{"formula": "SiOCH, modeled as methylated amorphous SiO₂ with 2.8 Si-CH₃ and 1.4 OH per nm²", "case": "inhibitor layer of (diethylamino)trimethylsilane (bound by SiMe3(NEt2) + H* → SiC3H9* + C4H11N), surface cell area 1.45 nm²", "xc": "HSE06-D3(BJ)//r²SCAN+rVV10", "remark": "r2SCAN+rVV10 missed its lab check on layers' densities and losses; another form might fill its gaps; one patch of a glass that a learned potential made; the slab may have a lower form", "saturation density of molecules, until sites are exhausted or further molecules bind over 0.5 eV more weakly than the first [molecules per nm²]": 0.7}
{"formula": "a-Al₂O₃ with an OH site density of 7.2 sites/nm²", "case": "inhibitor layer of 1-hexyne (bound by BuCCH + H* → C6H11*), surface cell area 1.11 nm²", "xc": "ωB97M-V//r²SCAN+rVV10", "remark": "r2SCAN+rVV10 missed its lab check on layers' densities and losses; one patch of a glass that a learned potential made; sensitive to the site; the slab has a lower form; this layer may not form", "saturation density of molecules, until sites are exhausted or further molecules bind over 0.6 eV more weakly than the first [molecules per nm²]": 4.5}